Calculated properties

Calculations on an O atom (bonded to 3 Ga; 2.98 Å from the defect) at interstitial H (charge -1; as H on metal; nearest metals Ga at 1.6 Å, Zn at 2.0 Å, Zn at 2.4 Å, Ga at 3.1 Å and Zn at 3.1 Å) in amorphous InGaZnO4 (cooled at 3 K/ps) with r²SCAN (remark: such values missed their lab check; a learned potential made the glass; usually not the lowest form at this charge) yield a ¹⁷O quadrupolar coupling constant C_Q of 5.39 MHz and an EFG asymmetry parameter η of 0.58.